Relaxed structures from a DFT study of HCOO adsorbed on Ru(0001) precovered with 1.9 (MeCp) per nm²

They can include metastable forms and reference structures, such as a clean host or a free molecule. Learned potentials proposed many of the starting structures, and made any amorphous part.

A slab (C19H22O2Ru100), relaxed in rev-vdW-DF2 with the first 50 atoms held:
143
Lattice="13.5531 0 0 -6.7765 11.7373 0 0 0 22.5" pbc="T T F"
Ru 0 1.565 6
Ru 2.711 1.565 6
Ru 5.421 1.565 6
Ru 8.132 1.565 6
Ru 10.842 1.565 6
Ru -1.355 3.912 6
Ru 1.355 3.912 6
Ru 4.066 3.912 6
Ru 6.777 3.912 6
Ru 9.487 3.912 6
Ru -2.711 6.26 6
Ru 0 6.26 6
Ru 2.711 6.26 6
Ru 5.421 6.26 6
Ru 8.132 6.26 6
Ru -4.066 8.607 6
Ru -1.355 8.607 6
Ru 1.355 8.607 6
Ru 4.066 8.607 6
Ru 6.776 8.607 6
Ru -5.421 10.955 6
Ru -2.711 10.955 6
Ru 0 10.955 6
Ru 2.711 10.955 6
Ru 5.421 10.955 6
Ru 1.355 0.782 8.138
Ru 4.066 0.782 8.138
Ru 6.777 0.782 8.138
Ru 9.487 0.782 8.138
Ru 12.198 0.782 8.138
Ru 0 3.13 8.138
Ru 2.711 3.13 8.138
Ru 5.421 3.13 8.138
Ru 8.132 3.13 8.138
Ru 10.843 3.13 8.138
Ru -1.355 5.477 8.138
Ru 1.355 5.477 8.138
Ru 4.066 5.477 8.138
Ru 6.777 5.477 8.138
Ru 9.487 5.477 8.138
Ru -2.711 7.825 8.138
Ru 0 7.825 8.138
Ru 2.711 7.825 8.138
Ru 5.421 7.825 8.138
Ru 8.132 7.825 8.138
Ru -4.066 10.172 8.138
Ru -1.355 10.172 8.138
Ru 1.355 10.172 8.138
Ru 4.066 10.172 8.138
Ru 6.777 10.172 8.138
Ru 10.844 1.565 10.238
Ru 0.004 1.566 10.278
Ru 2.716 1.563 10.266
Ru 5.416 1.57 10.26
Ru 8.133 1.573 10.267
Ru -1.36 3.917 10.276
Ru 1.364 3.909 10.261
Ru 4.065 3.908 10.274
Ru 6.776 3.909 10.28
Ru 9.475 3.914 10.268
Ru -2.72 6.267 10.287
Ru -0.005 6.269 10.271
Ru 2.703 6.254 10.278
Ru 5.418 6.262 10.281
Ru 8.132 6.262 10.264
Ru -4.068 8.612 10.261
Ru -1.363 8.61 10.257
Ru 1.36 8.608 10.274
Ru 4.073 8.606 10.289
Ru 6.774 8.605 10.273
Ru -2.712 10.947 10.272
Ru -5.421 10.951 10.294
Ru 0.004 10.958 10.275
Ru 2.718 10.954 10.294
Ru 5.419 10.951 10.282
Ru 1.369 0.746 12.323
Ru 4.08 0.791 12.321
Ru 6.746 0.816 12.315
Ru 12.222 0.763 12.319
Ru 0 3.114 12.346
Ru 5.412 3.126 12.325
Ru 10.821 3.131 12.346
Ru -1.39 5.476 12.311
Ru 4.105 5.473 12.312
Ru 6.759 5.49 12.327
Ru 9.469 5.507 12.324
Ru 5.473 7.797 12.324
Ru 8.116 7.815 12.332
Ru -4.109 10.173 12.331
Ru 1.338 10.191 12.316
Ru 6.79 10.174 12.333
Ru 9.47 0.772 12.37
Ru 1.378 5.457 12.359
Ru -2.715 7.825 12.441
Ru -0.016 7.816 12.35
Ru 2.735 7.818 12.368
Ru 4.078 10.144 12.374
Ru -1.364 10.204 12.367
Ru 2.724 3.112 12.451
Ru 8.108 3.142 12.455
C 10.36 1.507 14.416
C 0.304 4.471 14.417
C -0.283 9.319 14.4
C 8.992 1.043 14.48
C 8.132 2.246 14.544
C 1.804 2.675 14.535
C 0.374 3.021 14.47
C 10.377 2.974 14.458
C 1.647 5.022 14.479
C -1.913 7.635 14.539
C -0.454 7.875 14.465
O 2.849 8 14.502
C -2.579 8.909 14.523
C -1.572 9.989 14.506
O 3.944 9.989 14.502
C 8.966 3.414 14.565
C 2.585 3.88 14.586
H 11.202 0.882 14.734
H -0.591 5.033 14.706
H 0.65 9.81 14.707
H 2.152 1.722 14.938
H 9.128 5.568 14.866
H -3.584 9.069 14.921
H 8.721 0.099 14.954
H 7.135 2.234 14.989
H -0.384 2.408 14.961
H 11.148 3.501 15.032
H 1.884 5.977 14.955
H -2.341 6.749 15.011
H 0.269 7.252 14.992
H 4.083 0.019 15.063
H 4.446 4.9 15.052
C 3.398 8.995 15.063
H 5.847 0.205 15.175
H 4.513 3.13 15.233
H 7.53 4.894 15.235
C 8.609 4.685 15.286
C -1.759 11.235 15.333
C 3.868 4.014 15.364
H 3.399 8.994 16.172
H 3.638 4.124 16.441
H 8.906 4.604 16.35
H -1.804 10.985 16.41

A slab (C19H22O2Ru100), relaxed in rev-vdW-DF2 with the first 50 atoms held:
143
Lattice="13.5531 0 0 -6.7765 11.7373 0 0 0 22.5" pbc="T T F"
Ru 0 1.565 6
Ru 2.711 1.565 6
Ru 5.421 1.565 6
Ru 8.132 1.565 6
Ru 10.842 1.565 6
Ru -1.355 3.912 6
Ru 1.355 3.912 6
Ru 4.066 3.912 6
Ru 6.777 3.912 6
Ru 9.487 3.912 6
Ru -2.711 6.26 6
Ru 0 6.26 6
Ru 2.711 6.26 6
Ru 5.421 6.26 6
Ru 8.132 6.26 6
Ru -4.066 8.607 6
Ru -1.355 8.607 6
Ru 1.355 8.607 6
Ru 4.066 8.607 6
Ru 6.776 8.607 6
Ru -5.421 10.955 6
Ru -2.711 10.955 6
Ru 0 10.955 6
Ru 2.711 10.955 6
Ru 5.421 10.955 6
Ru 1.355 0.782 8.138
Ru 4.066 0.782 8.138
Ru 6.777 0.782 8.138
Ru 9.487 0.782 8.138
Ru 12.198 0.782 8.138
Ru 0 3.13 8.138
Ru 2.711 3.13 8.138
Ru 5.421 3.13 8.138
Ru 8.132 3.13 8.138
Ru 10.843 3.13 8.138
Ru -1.355 5.477 8.138
Ru 1.355 5.477 8.138
Ru 4.066 5.477 8.138
Ru 6.777 5.477 8.138
Ru 9.487 5.477 8.138
Ru -2.711 7.825 8.138
Ru 0 7.825 8.138
Ru 2.711 7.825 8.138
Ru 5.421 7.825 8.138
Ru 8.132 7.825 8.138
Ru -4.066 10.172 8.138
Ru -1.355 10.172 8.138
Ru 1.355 10.172 8.138
Ru 4.066 10.172 8.138
Ru 6.777 10.172 8.138
Ru -0.001 1.568 10.28
Ru 2.714 1.57 10.268
Ru 5.423 1.568 10.276
Ru 8.128 1.564 10.267
Ru 10.838 1.562 10.264
Ru -1.357 3.91 10.3
Ru 1.348 3.918 10.27
Ru 4.068 3.913 10.255
Ru 6.77 3.91 10.272
Ru 9.482 3.913 10.28
Ru -2.711 6.268 10.281
Ru -0.011 6.264 10.282
Ru 2.701 6.26 10.277
Ru 5.419 6.255 10.267
Ru 8.131 6.26 10.276
Ru -4.071 8.609 10.258
Ru -1.353 8.611 10.261
Ru 1.354 8.611 10.286
Ru 4.065 8.607 10.267
Ru 6.774 8.601 10.268
Ru -5.414 10.949 10.283
Ru -2.708 10.955 10.276
Ru 0.003 10.96 10.291
Ru 2.713 10.956 10.268
Ru 5.419 10.953 10.258
Ru 1.365 0.772 12.315
Ru 4.082 0.768 12.321
Ru 6.761 0.782 12.329
Ru 2.715 3.114 12.339
Ru 8.119 3.139 12.321
Ru 10.794 3.138 12.313
Ru 9.457 5.443 12.317
Ru 1.352 5.535 12.326
Ru 6.802 5.473 12.32
Ru -2.703 7.823 12.342
Ru 0.042 7.832 12.331
Ru 2.702 7.833 12.32
Ru 5.424 7.808 12.313
Ru -1.317 10.203 12.344
Ru 1.327 10.158 12.331
Ru 6.762 10.167 12.308
Ru 12.194 0.767 12.35
Ru -0.009 3.131 12.371
Ru 5.424 3.133 12.444
Ru -1.352 5.469 12.373
Ru 4.074 5.498 12.373
Ru 8.115 7.829 12.441
Ru 4.063 10.143 12.406
Ru -4.075 10.187 12.38
Ru 9.455 0.796 12.454
C 2.974 4.582 14.399
C -2.992 9.277 14.427
C 11.703 0.646 14.461
C 4.529 2.832 14.538
C 3.085 3.132 14.462
O -0.075 3.312 14.5
C 5.253 4.071 14.539
C 4.29 5.198 14.507
O -1.205 5.279 14.508
C 9.067 7.479 14.524
C -3.058 7.827 14.464
C 8.298 8.692 14.538
C -4.325 9.852 14.518
C 3.528 10.465 14.512
C 4.895 10.919 14.458
C 2.675 11.67 14.545
C 10.294 1.098 14.555
H 2.065 5.119 14.7
H -2.095 9.835 14.726
H 10.43 3.264 14.831
H 5.741 10.317 14.8
H 8.712 6.528 14.925
H -2.286 7.208 14.924
H 12.491 1.194 14.989
H 4.92 1.903 14.955
H 2.325 2.522 14.953
H 6.252 4.185 14.965
H 7.312 8.759 15.002
H 3.223 9.526 14.975
H 1.673 11.661 14.978
C -0.622 4.305 15.067
H 5.463 6.93 15.077
H -5.535 11.581 15.051
H 2.995 0.079 15.232
H 8.852 2.563 15.229
H 3.701 7.159 15.193
C 9.936 2.375 15.266
C 4.514 6.432 15.345
C -4.595 11.083 15.348
H -0.586 4.319 16.175
H 10.252 2.31 16.326
H 4.552 6.173 16.42
H -4.671 10.821 16.422

A slab (C19H22O2Ru100), relaxed in rev-vdW-DF2 with the first 50 atoms held:
143
Lattice="13.5531 0 0 -6.7765 11.7373 0 0 0 22.5" pbc="T T F"
Ru 0 1.565 6
Ru 2.711 1.565 6
Ru 5.421 1.565 6
Ru 8.132 1.565 6
Ru 10.842 1.565 6
Ru -1.355 3.912 6
Ru 1.355 3.912 6
Ru 4.066 3.912 6
Ru 6.777 3.912 6
Ru 9.487 3.912 6
Ru -2.711 6.26 6
Ru 0 6.26 6
Ru 2.711 6.26 6
Ru 5.421 6.26 6
Ru 8.132 6.26 6
Ru -4.066 8.607 6
Ru -1.355 8.607 6
Ru 1.355 8.607 6
Ru 4.066 8.607 6
Ru 6.776 8.607 6
Ru -5.421 10.955 6
Ru -2.711 10.955 6
Ru 0 10.955 6
Ru 2.711 10.955 6
Ru 5.421 10.955 6
Ru 1.355 0.782 8.138
Ru 4.066 0.782 8.138
Ru 6.777 0.782 8.138
Ru 9.487 0.782 8.138
Ru 12.198 0.782 8.138
Ru 0 3.13 8.138
Ru 2.711 3.13 8.138
Ru 5.421 3.13 8.138
Ru 8.132 3.13 8.138
Ru 10.843 3.13 8.138
Ru -1.355 5.477 8.138
Ru 1.355 5.477 8.138
Ru 4.066 5.477 8.138
Ru 6.777 5.477 8.138
Ru 9.487 5.477 8.138
Ru -2.711 7.825 8.138
Ru 0 7.825 8.138
Ru 2.711 7.825 8.138
Ru 5.421 7.825 8.138
Ru 8.132 7.825 8.138
Ru -4.066 10.172 8.138
Ru -1.355 10.172 8.138
Ru 1.355 10.172 8.138
Ru 4.066 10.172 8.138
Ru 6.777 10.172 8.138
Ru -0.012 1.569 10.254
Ru 2.705 1.563 10.273
Ru 5.422 1.564 10.284
Ru 8.133 1.561 10.263
Ru 10.841 1.565 10.281
Ru -1.368 3.907 10.281
Ru 1.352 3.906 10.28
Ru 4.064 3.909 10.296
Ru 6.767 3.914 10.273
Ru 9.493 3.919 10.258
Ru -2.716 6.255 10.271
Ru 0.003 6.256 10.279
Ru 2.71 6.259 10.274
Ru 5.413 6.261 10.285
Ru 8.127 6.261 10.278
Ru -4.063 8.602 10.257
Ru -1.351 8.606 10.268
Ru 1.352 8.613 10.257
Ru 4.06 8.61 10.262
Ru 6.783 8.614 10.282
Ru -5.417 10.957 10.258
Ru -2.718 10.954 10.285
Ru 0 10.957 10.278
Ru 2.707 10.955 10.282
Ru 5.422 10.96 10.284
Ru 4.102 0.776 12.319
Ru 6.767 0.762 12.328
Ru 9.507 0.756 12.332
Ru 12.182 0.799 12.333
Ru 2.663 3.129 12.318
Ru 8.12 3.113 12.322
Ru 0.009 3.152 12.326
Ru 1.338 5.428 12.334
Ru -1.346 5.478 12.313
Ru 6.78 5.539 12.32
Ru -2.706 7.821 12.317
Ru 2.728 7.838 12.342
Ru 5.441 7.82 12.321
Ru 8.154 7.809 12.327
Ru -1.367 10.195 12.319
Ru 4.072 10.199 12.322
Ru 1.363 0.795 12.399
Ru 5.396 3.125 12.377
Ru 10.847 3.125 12.439
Ru 4.072 5.467 12.372
Ru 9.511 5.488 12.41
Ru -0.023 7.828 12.371
Ru -4.052 10.164 12.426
Ru 1.351 10.181 12.442
Ru 6.769 10.159 12.351
C 8.355 3.152 14.446
C 8.459 4.606 14.443
C 1.385 7.327 14.405
C -6.396 11.67 14.441
C 1.76 0.36 14.512
C 9.727 2.644 14.493
O 5.232 3.308 14.506
C 9.852 4.987 14.53
O 4.152 5.307 14.503
C 0.18 8.146 14.504
C 2.569 8.163 14.47
C 0.658 9.549 14.535
C 2.093 9.558 14.537
C -5.076 9.739 14.491
C 7.075 10.205 14.48
C -4.188 10.871 14.537
C 10.66 3.739 14.591
H 1.403 6.27 14.702
H 13.096 0.555 14.777
H 9.966 1.635 14.843
H 7.637 5.261 14.75
H 7.512 2.63 14.902
H 3.488 7.82 14.948
H -4.809 8.751 14.875
H 2.07 1.284 15.004
H -3.38 5.895 15.045
H 0.052 10.348 14.966
H 2.689 10.368 14.958
H -3.199 10.847 14.995
C 4.691 4.308 15.064
H -0.886 4.401 15.109
H -1.899 8.295 15.098
H 5.979 8.439 15.093
H -1.212 6.658 15.22
H 5.043 9.954 15.169
H -1.17 2.67 15.342
C 6.04 9.515 15.334
C -1.639 3.661 15.424
C -0.989 7.726 15.359
H 4.685 4.306 16.173
H -0.77 7.896 16.431
H 6.285 9.613 16.409
H -1.881 3.843 16.489

A slab (C19H22O2Ru100), relaxed in rev-vdW-DF2 with the first 50 atoms held:
143
Lattice="13.5531 0 0 -6.7765 11.7373 0 0 0 22.5" pbc="T T F"
Ru 0 1.565 6
Ru 2.711 1.565 6
Ru 5.421 1.565 6
Ru 8.132 1.565 6
Ru 10.842 1.565 6
Ru -1.355 3.912 6
Ru 1.355 3.912 6
Ru 4.066 3.912 6
Ru 6.777 3.912 6
Ru 9.487 3.912 6
Ru -2.711 6.26 6
Ru 0 6.26 6
Ru 2.711 6.26 6
Ru 5.421 6.26 6
Ru 8.132 6.26 6
Ru -4.066 8.607 6
Ru -1.355 8.607 6
Ru 1.355 8.607 6
Ru 4.066 8.607 6
Ru 6.776 8.607 6
Ru -5.421 10.955 6
Ru -2.711 10.955 6
Ru 0 10.955 6
Ru 2.711 10.955 6
Ru 5.421 10.955 6
Ru 1.355 0.782 8.138
Ru 4.066 0.782 8.138
Ru 6.777 0.782 8.138
Ru 9.487 0.782 8.138
Ru 12.198 0.782 8.138
Ru 0 3.13 8.138
Ru 2.711 3.13 8.138
Ru 5.421 3.13 8.138
Ru 8.132 3.13 8.138
Ru 10.843 3.13 8.138
Ru -1.355 5.477 8.138
Ru 1.355 5.477 8.138
Ru 4.066 5.477 8.138
Ru 6.777 5.477 8.138
Ru 9.487 5.477 8.138
Ru -2.711 7.825 8.138
Ru 0 7.825 8.138
Ru 2.711 7.825 8.138
Ru 5.421 7.825 8.138
Ru 8.132 7.825 8.138
Ru -4.066 10.172 8.138
Ru -1.355 10.172 8.138
Ru 1.355 10.172 8.138
Ru 4.066 10.172 8.138
Ru 6.777 10.172 8.138
Ru -0.002 1.564 10.295
Ru 2.711 1.567 10.275
Ru 5.429 1.564 10.256
Ru 8.136 1.562 10.278
Ru 10.843 1.559 10.29
Ru -1.353 3.917 10.268
Ru 1.348 3.918 10.279
Ru 4.061 3.908 10.283
Ru 6.774 3.908 10.268
Ru 9.492 3.921 10.287
Ru -2.711 6.255 10.258
Ru 0.009 6.264 10.251
Ru 2.713 6.261 10.27
Ru 5.418 6.257 10.26
Ru 8.124 6.26 10.256
Ru -4.065 8.604 10.28
Ru -1.354 8.6 10.287
Ru 1.362 8.606 10.286
Ru 4.062 8.611 10.265
Ru 6.773 8.612 10.285
Ru -5.419 10.961 10.287
Ru -2.709 10.96 10.262
Ru 0.006 10.958 10.281
Ru 2.715 10.955 10.262
Ru 5.421 10.965 10.277
Ru 4.076 0.759 12.344
Ru 9.485 0.792 12.329
Ru 8.162 3.125 12.318
Ru 10.829 3.109 12.317
Ru 0.022 3.174 12.313
Ru 2.676 3.175 12.334
Ru 1.364 5.455 12.327
Ru 4.05 5.468 12.32
Ru 6.777 5.467 12.314
Ru -2.711 7.839 12.35
Ru 0.028 7.829 12.327
Ru 5.432 7.806 12.345
Ru 8.112 7.828 12.326
Ru -4.078 10.161 12.322
Ru -1.331 10.153 12.318
Ru 1.332 10.173 12.316
Ru 6.815 10.154 12.319
Ru 1.353 0.787 12.373
Ru 6.787 0.783 12.443
Ru 12.21 0.814 12.386
Ru 5.436 3.15 12.366
Ru -1.342 5.471 12.421
Ru 9.473 5.47 12.411
Ru 2.703 7.827 12.423
Ru 4.06 10.173 12.419
C 4.305 2.192 14.403
C 5.909 0.487 14.54
O 1.198 0.839 14.504
C 4.458 0.75 14.47
O 12.482 0.948 14.51
C 6.599 1.746 14.53
C 5.607 2.846 14.5
C -2.002 5.251 14.531
C 10.071 5.28 14.524
C -1.543 6.616 14.475
C 9.669 6.665 14.459
C 3.758 7.447 14.495
C -2.697 7.536 14.478
C 5.111 8.013 14.46
C 2.801 8.518 14.541
C 4.94 9.472 14.484
C 3.54 9.806 14.571
H 3.374 2.693 14.7
H 3.541 6.437 14.846
H -0.562 6.931 14.841
H 8.698 7.024 14.815
H 5.727 10.146 14.83
H 3.713 0.119 14.958
H 7.596 1.888 14.955
H -1.436 4.445 14.998
H 9.473 4.504 15.004
H 5.937 7.533 14.993
H 1.817 8.42 15.005
H -0.455 11.314 14.976
C 0.067 0.919 15.067
H 6.744 4.601 15.076
H -3.561 9.41 15.132
H 1.957 11.197 15.059
H 10.378 0.141 15.209
H 4.981 4.786 15.216
H -1.779 9.373 15.153
C 5.81 4.076 15.348
C -2.684 8.773 15.341
C 2.996 10.973 15.354
H 0.072 0.969 16.175
H 5.866 3.807 16.42
H -2.701 8.506 16.416
H 2.993 10.73 16.435
